Q: What does DFT-PBEsol give for NO₂SrTa (space group P4mm)?
A: The bulk modulus B0 is 158 GPa.